| Crystal | Space group | Theory | Real dielectric function ε1(633 nm) | Imaginary part of the dielectric constant at a wavelength of 633 nm |
|---|---|---|---|---|
| BaSrGa2Ge2 | P63/mmc | r2SCAN meta-GGA | 10 | 13 |
| Ba2 Hf1 O6 Rh1 | Fm-3m, No. 225 | r2SCAN meta-GGA | 5.6 | 1.5 |
| LaPtSnH2 | P63/mmc | r2SCAN meta-GGA | 6.0 | 8.7 |
| Cr3 N1 Rh1 | Pm-3m, No. 221 | r2SCAN meta-GGA | -2.6 | 24 |
| Sc2CS | P63/mmc | r2SCAN meta-GGA | 13 | 8.6 |
| Al1 Y1 Zn1 | P-6m2, No. 187 | r2SCAN meta-GGA | -3.1 | 12 |
| B19 WIr | Pmma | r2SCAN meta-GGA | 10 | 19 |
| Ge3 La1 Mn1 | P6_3/mmc, No. 194 | r2SCAN meta-GGA | 3.0 | 24 |
| Ga2 Mg1 Pd2 Zr1 | P-3m1, No. 164 | r2SCAN meta-GGA | -0.99 | 14 |
| Ge2 Se3 Sn1 Y6 | C2/m, No. 12 | r2SCAN+rVV10 | 4.8 | 9.7 |
| Cu2 Ga3 Sr2 | C2/m, No. 12 | r2SCAN meta-GGA | -4.8 | 18 |
| Ni5 Pt1 Ti2 | Pbam, No. 55 | r2SCAN meta-GGA | 2.7 | 52 |
| Sr1 Te2 Y1 | R-3m, No. 166 | r2SCAN+rVV10 | 2.2 | 1.8 |
| MgNi2Zn | P4/mmm | r2SCAN meta-GGA | -8.5 | 14 |
| Ba1 O6 Sc4 | Cmcm, No. 63 | r2SCAN meta-GGA | -0.22 | 1.8 |
| Bi2 Ge2 Mg5 | Cmce, No. 64 | r2SCAN meta-GGA | 7.4 | 27 |
| Cu1 Ga4 | Cmmm, No. 65 | r2SCAN meta-GGA | -26 | 33 |
| Al3 Au4 Sc2 | Cmce, No. 64 | r2SCAN meta-GGA | -3.6 | 15 |
| In1 Pt7 | Fm-3m, No. 225 | r2SCAN meta-GGA | -15 | 16 |
| Ce1 Si5 | Immm, No. 71 | r2SCAN meta-GGA | -3.8 | 30 |
| Ag5SbO4 | C2/m | r2SCAN meta-GGA | 4.2 | 4.6 |
| C3 Hf4 S1 | R-3m, No. 166 | r2SCAN meta-GGA | -0.81 | 10 |
| Sb1 Y1 Zr1 | P4/nmm, No. 129 | r2SCAN+rVV10 | 3.9 | 11 |
| Al4 Au3 Mg1 Y2 | P-4m2, No. 115 | r2SCAN meta-GGA | -0.07 | 12 |